{"formula": "AlTaWO₇", "sg": "P2₁/c", "xc": "r²SCAN+rVV10", "D_calc [g/cc]": 7.89, "signed distance to the hull of all other phases (positive above) [meV per atom]": 34, "cohesive energy Ec [eV/atom]": 6.90}
{"formula": "BiCuO₂F", "sg": "Cc", "xc": "r²SCAN+rVV10", "D_calc [g/cc]": 8.34, "cohesive energy Ec [eV/atom]": 4.04}
{"formula": "KBa₄B₃N₆", "sg": "Im3̄m", "xc": "DFT (r2SCAN)", "D_calc [g/cc]": 4.49, "signed distance to the hull of all other phases (positive above) [meV per atom]": -20, "cohesive energy Ec [eV/atom]": 5.17}
{"formula": "MoMn3AlAs4", "sg": "C2/m", "xc": "r²SCAN+rVV10", "D_calc [g/cc]": 6.37, "cohesive energy Ec [eV/atom]": 3.95, "total density of states (TDOS) at EF [per eV per atom]": 0.411}
{"formula": "(KrF₂)(ClF₅)", "sg": "P2₁2₁2₁", "xc": "r²SCAN+rVV10", "D_calc [g/cc]": 3.02, "signed distance to the hull of all other phases (positive above) [meV per atom]": 14, "cohesive energy Ec [eV/atom]": 1.36}
{"formula": "Mg₂SnPBr₃", "sg": "P4/nmm", "xc": "r²SCAN+rVV10", "D_calc [g/cc]": 3.79, "signed distance to the hull of all other phases (positive above) [meV per atom]": 306, "cohesive energy Ec [eV/atom]": 3.07, "total density of states (TDOS) at EF [per eV per atom]": 0.28}
{"formula": "Nb4Tc2O15", "sg": "C2/c", "xc": "DFT (r2SCAN)", "D_calc [g/cc]": 5.44, "signed distance to the hull of all other phases (positive above) [meV per atom]": 27, "cohesive energy Ec [eV/atom]": 6.27}
{"formula": "Nb15Al3Sn2", "sg": "R-3", "xc": "DFT (r2SCAN)", "D_calc [g/cc]": 7.94, "signed distance to the hull of all other phases (positive above) [meV per atom]": 25, "cohesive energy Ec [eV/atom]": 5.91, "total density of states (TDOS) at EF [per eV per atom]": 1.47}
{"formula": "AuSiNS", "sg": "Pca21", "xc": "r²SCAN+rVV10", "D_calc [g/cc]": 7.32, "signed distance to the hull of all other phases (positive above) [meV per atom]": 148, "cohesive energy Ec [eV/atom]": 4.73, "total density of states (TDOS) at EF [per eV per atom]": 0.09}
{"formula": "Ni₉Ge", "sg": "P4/mmm", "xc": "DFT (r2SCAN)", "D_calc [g/cc]": 9.30, "signed distance to the hull of all other phases (positive above) [meV per atom]": 9, "cohesive energy Ec [eV/atom]": 4.66, "total density of states (TDOS) at EF [per eV per atom]": 0.96}
{"formula": "Ra2SiO4", "sg": "Pnma", "xc": "DFT (r2SCAN)", "D_calc [g/cc]": 7.52, "signed distance to the hull of all other phases (positive above) [meV per atom]": -86, "cohesive energy Ec [eV/atom]": 5.87}
{"formula": "stannite Cu2HgSiTe4", "sg": "I-42m", "expt.": "density 6.5416 g/cm³ (tetragonal, calculated from X-ray cell)", "xc": "r²SCAN+rVV10", "D_calc [g/cc]": 6.51, "signed distance to the hull of all other phases (positive above) [meV per atom]": 0, "cohesive energy Ec [eV/atom]": 3.09}
{"formula": "YAg₂ScO₄", "sg": "Pbcm", "xc": "DFT (r2SCAN)", "D_calc [g/cc]": 5.69, "signed distance to the hull of all other phases (positive above) [meV per atom]": 14, "cohesive energy Ec [eV/atom]": 5.63}
{"formula": "Sc₂MoN", "sg": "P4/mmm", "xc": "DFT (r2SCAN)", "D_calc [g/cc]": 5.48, "signed distance to the hull of all other phases (positive above) [meV per atom]": 31, "cohesive energy Ec [eV/atom]": 5.69, "total density of states (TDOS) at EF [per eV per atom]": 0.42}
{"formula": "Ca₂SnSiTe₆", "sg": "P1̄", "xc": "DFT (r2SCAN)", "D_calc [g/cc]": 4.71, "signed distance to the hull of all other phases (positive above) [meV per atom]": 35, "cohesive energy Ec [eV/atom]": 3.40}
{"formula": "BiSnGeO₅", "sg": "C2/c", "xc": "r²SCAN+rVV10", "D_calc [g/cc]": 6.97, "signed distance to the hull of all other phases (positive above) [meV per atom]": 70, "cohesive energy Ec [eV/atom]": 4.71}
{"formula": "NdTi5Sb", "sg": "R3m", "case": "no spin", "xc": "DFT (r2SCAN)", "D_calc [g/cc]": 5.64, "total density of states (TDOS) at EF [per eV per atom]": 1.485}
{"formula": "NiPdF₄", "sg": "P1̄", "xc": "r²SCAN+U", "D_calc [g/cc]": 5.28, "signed distance to the hull of all other phases (positive above) [meV per atom]": 87}
{"formula": "Cr₆Ga₂GeCN₂", "sg": "Cmcm", "xc": "DFT (r2SCAN)", "D_calc [g/cc]": 6.67, "signed distance to the hull of all other phases (positive above) [meV per atom]": 23, "cohesive energy Ec [eV/atom]": 4.30, "total density of states (TDOS) at EF [per eV per atom]": 0.51}
{"formula": "Al4O5", "sg": "P21", "xc": "DFT (r2SCAN)", "D_calc [g/cc]": 3.55, "signed distance to the hull of all other phases (positive above) [meV per atom]": 97, "cohesive energy Ec [eV/atom]": 6.14}
{"formula": "Cu₂RuO₅", "sg": "Cc", "xc": "DFT (r2SCAN)", "D_calc [g/cc]": 6.25, "signed distance to the hull of all other phases (positive above) [meV per atom]": 59, "cohesive energy Ec [eV/atom]": 4.33}
{"formula": "ScRh₃O₆", "sg": "Pc", "xc": "DFT (r2SCAN)", "D_calc [g/cc]": 7.19, "signed distance to the hull of all other phases (positive above) [meV per atom]": 26, "cohesive energy Ec [eV/atom]": 5.35}
{"formula": "AuSbO2", "sg": "P-1", "xc": "r²SCAN+rVV10", "D_calc [g/cc]": 10.01, "signed distance to the hull of all other phases (positive above) [meV per atom]": 66, "cohesive energy Ec [eV/atom]": 4.19, "total density of states (TDOS) at EF [per eV per atom]": 0.08}
{"formula": "Mn₂FeSe₃", "sg": "P4/nmm", "xc": "DFT (r2SCAN)", "D_calc [g/cc]": 5.51, "signed distance to the hull of all other phases (positive above) [meV per atom]": 61, "cohesive energy Ec [eV/atom]": 3.82, "total density of states (TDOS) at EF [per eV per atom]": 0.14}
{"formula": "magnesium dimolybdate", "sg": "C2", "xc": "DFT (r2SCAN)", "D_calc [g/cc]": 3.57, "signed distance to the hull of all other phases (positive above) [meV per atom]": 21, "cohesive energy Ec [eV/atom]": 5.59}
{"formula": "ScW₇", "sg": "Im3̄m", "xc": "DFT (r2SCAN)", "D_calc [g/cc]": 17.10, "cohesive energy Ec [eV/atom]": 7.34, "total density of states (TDOS) at EF [per eV per atom]": 0.618}
{"formula": "GeW₂O₇", "sg": "C2", "xc": "r²SCAN+U+rVV10", "D_calc [g/cc]": 7.34, "signed distance to the hull of all other phases (positive above) [meV per atom]": 116}
{"formula": "La₄Cu₃In₅", "sg": "P6̄m2", "xc": "DFT (PBEsol)", "D_calc [g/cc]": 7.41, "signed distance to the hull of all other phases (positive above) [meV per atom]": 57, "total density of states (TDOS) at EF [per eV per atom]": 0.99}
{"formula": "MnPoO3", "sg": "R-3", "xc": "r²SCAN+U", "D_calc [g/cc]": 7.01, "signed distance to the hull of all other phases (positive above) [meV per atom]": 126}
{"formula": "BeSiB₂N₄", "sg": "Pc", "xc": "DFT (r2SCAN)", "D_calc [g/cc]": 3.39, "signed distance to the hull of all other phases (positive above) [meV per atom]": 131, "cohesive energy Ec [eV/atom]": 6.26}
{"formula": "Fe₂PdSn", "sg": "Cmcm", "xc": "DFT (r2SCAN)", "D_calc [g/cc]": 9.28, "signed distance to the hull of all other phases (positive above) [meV per atom]": 183, "cohesive energy Ec [eV/atom]": 4.24, "total density of states (TDOS) at EF [per eV per atom]": 0.51}
{"formula": "oxovanadium(V) phosphate", "sg": "Pmmn", "case": "spin polarisation off", "xc": "DFT (r2SCAN)", "D_calc [g/cc]": 3.10, "cohesive energy Ec [eV/atom]": 5.44}